First-principles data

Calculations on the (110) surface of WRu2Si in P4/mmm (4.0 Å film) with MACE-MPA-0 (machine-learned potential) yield a surface energy of 2.3 J/m².